Calculated properties

| Crystal | Space group | Case | Theory | Remark | Mean radial shift ⟨Δr⟩ of the defect's first neighbours (negative if inward) [Å] | Maximum host-atom displacement [Å] |
|---|---|---|---|---|---|---|
| rhombohedral Sc4Ru3Ga | R-3m | Ru_{Sc}[0] center (next to 1 Ga, 7 Ru and 6 Sc), periodic cell with 32 atoms | r²SCAN | - | -0.054 | 0.117 |
| MgHfNi2Bi2 | Fdd2 | neutral Hf vacancy, 24-atom cell | r²SCAN | - | 0.138 | 0.152 |
| MnCo3B2 | Fmm2 | neutral B vacancy, 36-atom cell | PBEsol | - | -0.011 | 0.088 |
| WAl5 | P-1 | neutral Al vacancy (next to 9 Al and 3 W), 36-atom cell | r²SCAN | - | -0.037 | 0.127 |
| orthorhombic Ga7As6Sb | Imm2 | Ga_{As}[0] center (site 3 of 3), periodic cell with 28 atoms | r²SCAN | - | -0.006 | 0.136 |
| trigonal YNi6Ge6 | P-31m | V_{Ge}[0] center (site 1 of 3), periodic cell with 39 atoms | r²SCAN | - | 0.068 | 0.252 |
| monoclinic Sn5Se4 | P2_1/c | V_{Sn}[0] center (next to 3 Se and 3 Sn), periodic cell with 36 atoms | PBEsol | - | -0.171 | 0.985 |
| SrLaRu2Ge2 | P4mm | neutral Sr vacancy, 24-atom cell | r²SCAN | - | -0.015 | 0.050 |
| hexagonal Au4CuSn3 | P-6m2 | Cu_{Sn}[0] center (site 2 of 2), periodic cell with 32 atoms | r²SCAN | - | -0.118 | 0.119 |
| orthorhombic SrGaBi | Pnma | V_{Bi}[0] center, periodic cell with 24 atoms | r²SCAN | - | -0.135 | 0.353 |
| cubic rhodium trifluoride | Fd-3m | V_{Rh}[0] center, periodic cell with 32 atoms | r²SCAN | - | 0.046 | 0.132 |
| orthorhombic Ag3TaSe2Te2 | Cmm2 | V_{Ta}[0] center, periodic cell with 32 atoms | r²SCAN | - | 0.018 | 0.240 |
| rhombohedral Y8GaP3Se4 | R-3m | V_{P}[0] center, periodic cell with 32 atoms | r²SCAN | - | 0.046 | 0.058 |
| rhombohedral Al3BP2As2 | R3m | V_{B}[0] center, periodic cell with 32 atoms | r²SCAN | - | 0.098 | 0.477 |
| tetragonal Pt2CuAl | I4/mmm | V_{Pt}[0] center, periodic cell with 32 atoms | r²SCAN | - | -0.052 | 0.096 |
| tetragonal LaPdZnGe2 | I-4m2 | Zn_{Pd}[0] center, periodic cell with 25 atoms | r²SCAN | - | -0.001 | 0.062 |
| triclinic AgCN4H4 | P-1 | V_{H}[0] center (site 3 of 4), periodic cell with 40 atoms | r2SCAN+D3(BJ) | - | 0.028 | 1.515 |
| Zr2WMoS8 | Pmm2 | neutral S vacancy (next to 2 Mo and 1 Zr), 24-atom cell | r2SCAN+D3(BJ) | - | 0.169 | 0.542 |
| quadruple perovskite LaFe4Cu3O12 | - | Cu_{Fe}[0] center, periodic cell with 40 atoms | r²SCAN | doubtful | 0.068 | 0.076 |
| tetragonal Ta2CrPd9 | P4/mmm | V_{Pd}[0] center (site 1 of 4), periodic cell with 24 atoms | PBEsol | - | -0.010 | 0.023 |
| RbKAgP | P21/m | neutral K-on-Rb antisite, 32-atom cell | r²SCAN | - | -0.018 | 0.088 |
| tetragonal InAl3P2As2 | P-4m2 | V_{Al}[0] center (next to 4 P), periodic cell with 32 atoms | r²SCAN | - | 0.073 | 0.096 |
| Ag12In6Sn | R-3 | neutral In-on-Ag antisite (10-fold site), 38-atom cell | r²SCAN | - | 0.059 | 0.178 |
| orthorhombic Sc4Ga3Si | Pmm2 | V_{Sc}[0] center (next to 3 Ga and 4 Si), periodic cell with 32 atoms | r²SCAN | - | 0.012 | 0.083 |